[PBEsol] CaFe2PAs (space group I4mm), -3% uniaxial strain along [100]: computed band gap = 0.00 eV
[PBE] TiMo3CN3 (space group P3m1): computed band gap = 0.00 eV